According to r2SCAN, Y$_{2}$Pt$_{2}$In in P4/mbm has a bulk modulus of 107 GPa. According to r2SCAN, La$_{3}$Zn$_{2}$Sn in P-3m1 has a states at the Fermi level per eV per atom of its element (La 5d) of 1.23, a states at the Fermi level per eV per atom of its element (La 4f) of 0.12, a states at the Fermi level per eV per atom of its element (Zn 3d) of 0.012, a states at the Fermi level per eV per atom of its element (Sn 5s) of 0.045 and a states at the Fermi level per eV per atom of its element (Sn 5p) of 0.22. At the r2SCAN level, TiW$_{2}$Mn in P4/nmm shows an elastic constant (C11) of 380 GPa, an elastic constant (C12) of 215 GPa, an elastic constant (C13) of 169 GPa, an elastic constant (C33) of 421 GPa, an elastic constant (C44) of 89.4 GPa and an elastic constant (C66) of 118 GPa. At the r2SCAN level, Sc$_{4}$Sb$_{2}$N in I4/mmm shows a quadrupole coupling size (N) of 1.31 MHz and a highest NQR line (N) of 0.984 MHz.